When a (001) film of CoNi2 (about 10 Å thick, with Ru for the outermost Ni) is calculated with DFT (PBEsol), the average nearest-neighbor distance is 2.435 angstrom, the distance between the outermost atomic planes is 8.958 angstrom and the separation between a replacement atom and the closest atom in the rest of the thin film is 2.462 angstrom.
When the (100) tetragonal CaAg₂GaS₄ surface [I-42m] (16.9 Å thick layer) is calculated with r2SCAN meta-GGA, the average nearest-neighbor distance is 2.401 angstrom, the film thickness (nucleus to nucleus) is 16.29 angstrom and the minimum distance between any two atoms is 2.253 angstrom.
We ran r2SCAN meta-GGA on the (101) tetragonal TaV₂W₃ surface [P4/mmm] (11.8 Å thick layer) and found that its average nearest-neighbor distance is 2.605 angstrom, its film thickness (nucleus to nucleus) is 10.41 angstrom and its minimum distance between any two atoms is 2.493 angstrom.
We ran r2SCAN meta-GGA on the (11-20) rhombohedral ordered Mg₀.₂₅Hg₀.₇₅Te surface [R3m] (9.2 Å thick layer) and found that its average nearest-neighbor distance is 2.762 angstrom, its film thickness (nucleus to nucleus) is 7.594 angstrom and its minimum distance between any two atoms is 2.752 angstrom.